First-principles data

Task: estimate the rev-vdW-DF2//r2SCAN+rVV10 result for the etch step (*O)2Si(OH)2 + H2O(g) + H2O(g) → (*O)Si(OH)3 + *OH + H2O(g) (H2O breaking the Si-O back bond, with a second H2O as the proton's relay) on hydroxylated α-quartz SiO₂(0001) (9.7 geminal silanols/nm²) (periodic slab with a lateral area of 1.44 nm²) (remark: not checked against measurements; a better way to the gas may need less).
Answer: desorption energy E_des of the volatile product 0.58 eV